rhombohedral CaSb2S4 (space group R-3m) / SevenNet-l3i5+D3(BJ) (machine-learned potential) / lowest zone-centre optic mode frequency (negative when imaginary) 34.78 cm⁻¹
hexagonal intermetallic TiIrAl (space group P-62m) / MACE-MPA-0 (machine-learned potential) / lowest zone-centre optic mode frequency (negative when imaginary) 61.78 cm⁻¹
cubic vanadium palladium selenide (VPd3Se4) (space group P-43m) / PET-OMat-S (machine-learned potential) / lowest zone-centre optic mode frequency (negative when imaginary) 56.00 cm⁻¹
TiMo2Si2C5 (space group P3m1) / r²SCAN / lowest zone-centre optic mode frequency (negative when imaginary) 67.16 cm⁻¹
tetragonal gallium aluminum nitride (Ga4AlN5) (space group I-4m2), at a pressure of 2 GPa / GGA-PBEsol / lowest zone-centre optic mode frequency (negative when imaginary) 131.3 cm⁻¹ / lattice thermal conductivity (κxx + κyy + κzz)/3 at 300 K 113.3 W/(m K) / in-plane (⊥ c) lattice thermal conductivity at 300 K 130.8 W/(m K) / mean κ_lat of the monoisotopic crystal at T = 300 K 127.5 W/(m K)
Y6Co4NiPd (space group I4/mmm), -2.4% uniaxial strain along [100] / r²SCAN / lowest zone-centre optic mode frequency (negative when imaginary) 69.02 cm⁻¹
Sn4SSe2Te (space group C2/m) / r²SCAN / lowest zone-centre optic mode frequency (negative when imaginary) -76.61 cm⁻¹
tetragonal intermetallic Ti2Ag (space group I4/mmm), uniaxial strain ∥ [001]: -0.5% / HSE12s / lowest zone-centre optic mode frequency (negative when imaginary) 130.1 cm⁻¹
Ni2CuAl (space group P4/mmm) / SevenNet-l3i5 (machine-learned potential) / lowest zone-centre optic mode frequency (negative when imaginary) 181.0 cm⁻¹
B2 IrAl (space group Pm-3m), +0.75% biaxial strain in the (110) plane / HSE06 / lowest zone-centre optic mode frequency (negative when imaginary) 275.4 cm⁻¹
Au2RuBr6 (space group R-3) / r2SCAN+rVV10 / lowest zone-centre optic mode frequency (negative when imaginary) -43.80 cm⁻¹
orthorhombic beryllium cadmium telluride (BeCd3Te4) (space group Amm2) / GGA-PBEsol / lowest zone-centre optic mode frequency (negative when imaginary) 24.22 cm⁻¹
monoclinic strontium titanium zirconium oxide (Sr2TiZrO6) (space group C2/m) / MACE-MPA-0 (machine-learned potential) / lowest zone-centre optic mode frequency (negative when imaginary) 65.40 cm⁻¹
trigonal PbPtS3Te (space group P3m1) / rVV10 / lowest zone-centre optic mode frequency (negative when imaginary) 13.06 cm⁻¹
Pb2SSe (space group C2/m), -3% biaxial strain in the (001) plane / GGA-PBEsol / lowest zone-centre optic mode frequency (negative when imaginary) 43.14 cm⁻¹
monoclinic Ag2ZnGeS4 (space group Pc), at the lattice parameters of Ag2ZnSiS4 / r²SCAN / lowest zone-centre optic mode frequency (negative when imaginary) 31.40 cm⁻¹ / average high-frequency dielectric constant 6.368 / static refractive index n(0) averaged over directions 2.524